Computed values

RuOF4 adsorbed on Ru(0001) with an O precoverage of 9.8 nm⁻², 1.02 nm² cell by RPBE//rev-vdW-DF2 (remark: the same calculation in rev-vdW-DF2 missed its lab check on clean surfaces; the layer rearranges into a higher form than its reference, and a lower one may exist) -> adsorption energy (negative if bound) -0.01 eV, change in adsorption energy from the clean surface (positive if weaker) 2.97 eV